Simulation summary

Ti₅Sn, (100)-cut slab, ~8 Å thick, outermost Ti replaced by Zr
functional: HISS
calculated bandgap: 0.00 eV

Sr₂PbGe₂ (100) surface [Cmmm], 6.0 Å thick film
functional: HSE
calculated bandgap: 0.00 eV

Ti₃Fe₂Cu [P4/mmm]
functional: r²SCAN
calculated bandgap: 0.00 eV

EuPdP (112̄0) surface [P6₃/mmc], 4.1 Å thick film
functional: HSE
calculated bandgap: 0.00 eV

lithium orthoniobate (Li₃NbO₄) [I4/mmm], (100) slab, 8.2 Å thick film
functional: HSE
calculated bandgap: 4.46 eV

Sc₃NiZn₂ (101) surface [P4/mmm], 12.3 Å thick film
functional: HISS
calculated bandgap: 0.00 eV

PbBi₂S₄ [R3̄m], nanosheet, 1 monolayer
functional: SCAN
calculated bandgap: 1.35 eV

CsCuSe (100) surface [Cmcm], 10.9 Å thick film
functional: HSE
calculated bandgap: 1.83 eV

InGa2AlPN3 [Cm]
functional: GGA-PBEsol
remark: doubtful: the gap is so narrow that the bands may be crossed or inverted
calculated bandgap: 0.13 eV

zinc metasilicate (ZnSiO₃) [Pnc2]
functional: GW (G₀W₀@PBEsol)
calculated bandgap: 4.86 eV

Sn₂Te₃ [Pnma], nanosheet, 1 monolayer
functional: HSE12
calculated bandgap: 0.60 eV

La2Y2Ge2O [I4/mmm], (100) surface, 11.3 Å film
functional: HISS
calculated bandgap: 0.00 eV

MgCdZn₂Te₄ [P3m1]
functional: HISS
calculated bandgap: 2.37 eV

ScAuIn (112̄0) surface [P6̄m2], 4.7 Å thick film
functional: HISS
calculated bandgap: 0.00 eV

HfSb2 [Pnnm], (010) surface, 3.7 Å film
functional: HSE
calculated bandgap: 0.00 eV

Ba₃ZnN₂O (110) surface [P4/mmm], 11.5 Å thick film
functional: HSE
calculated bandgap: 1.34 eV

Hf₂MnIr₂PtAl₂ [P4̄m2]
functional: HSE
calculated bandgap: 0.00 eV

IrCu [P4/nmm]
functional: GGA-PBEsol
calculated bandgap: 0.00 eV

HfSnPtS₆ [P312], nanosheet, 1 monolayer
functional: HSE
calculated bandgap: 2.47 eV

double perovskite Sr₂ScSbO₆ (010) surface [P2₁/c], 8.5 Å thick film
functional: HSE12s
calculated bandgap: 4.07 eV

HfZrAs2S2 [Imm2], (100) surface, 3.6 Å film
functional: HISS
remark: doubtful: the gap is so narrow that the bands may be crossed or inverted
calculated bandgap: 0.08 eV

AlB2-type titanium diboride (101̄1) surface, 8.1 Å thick film
functional: HSE
calculated bandgap: 0.00 eV
measured: bulk TiB2 (P6/mmm): band gap 0 eV (a metal, no gap)

MgSc₄Ag, (101)-cut slab, ~13 Å thick, outermost Sc replaced by Zr
functional: HSE
calculated bandgap: 0.00 eV

Ti₂SnPtSe₈ [C2/m]
functional: EV93
calculated bandgap: 0.20 eV

RhCo₃Ni₂Al₆ (001) surface [C2/m], 6.1 Å thick film
functional: r²SCAN
calculated bandgap: 0.00 eV

Nb₅S₄ (101) surface [I4/m], 9.3 Å thick film
functional: AM05
calculated bandgap: 0.00 eV

Y₄ZnAl₃ [P4/mmm]
functional: HSEsol
calculated bandgap: 0.00 eV

Sc₂Bi₂Sb₂Te₉ [Cm], nanosheet, 2 ML
functional: HSE06+D3(BJ)
calculated bandgap: 1.21 eV

Ga₂Te₂S₃ [C2/m]
functional: DFT-LDA
calculated bandgap: 0.37 eV

MgPt2Si2 [C2/m], (100) surface, 9.9 Å film
functional: HISS
calculated bandgap: 0.00 eV

Ti₅In (101̄0) surface [P6̄2m], 8.7 Å thick film
functional: HSE
calculated bandgap: 0.00 eV

TaNi₂P₂, (112̄0)-cut slab, roughly 15 angstroms thick, using the ordered phase's crystallographic axes
functional: HSE
calculated bandgap: 0.00 eV